DFT results

LDA predicts that rock-salt indium nitride ((001) in-plane biaxial strain of +0.75%) has an E_strain of 1.384 meV per atom and a direction-averaged in-plane stress σip (positive for tension) of 2.299 GPa.